Gd2NBi [P4/nmm] | PBEsol | E<sub>f</sub> -1.35 eV/atom
FeMnPt<sub>4</sub>Ni<sub>4</sub> [P4mm] | PBEsol+DMFT (remark: not the ground state) | computed bandgap energy 0.00 eV
Fe2Rh5Pt [I4/mmm], +1.5% biaxial strain in the (001) plane | PBEsol+DMFT | max. long-lived d moment (PM state) 2.690 μB | largest instantaneous d-shell moment m<sub>inst</sub> 2.917 μB
Cu<sub>4</sub>SiGeS<sub>6</sub> [P1] | MS2 | directionally averaged hole effective mass (harmonic mean) 0.495 m_0